DFT results

organosilicate glass (SiCOH) with CH3/Si = 1 (Si22C22O33H66 model), reaction Si-O + H2 → Si-H + H-O of one molecule with one Si-O bond, lowest value found among bonds of this type by rev-vdW-DF2 on r2SCAN+rVV10 geometries (remark: barely checked against measurements; the glass is a bond-switching model; probably about 0.2 eV too low, to judge by coupled cluster on molecules) → relative TS energy ΔETS (w.r.t. the gas-phase reactant and guest-free glass) 2.35 eV
gas-phase reaction SbMe2(hmds) → SbMe2 + hmds, hmds: bis(trimethylsilyl)amido by a collision-limit estimate on ωB97M-V//PBE0-D3(BJ) (remark: not checked against measurements) → upper limit of log10 k∞ (k∞ in s⁻¹) at 200 °C -10.6, upper limit of log10 k∞ (k∞ in s⁻¹) at 300 °C -5.2, upper limit of log10 k∞ (k∞ in s⁻¹) at 400 °C -1.4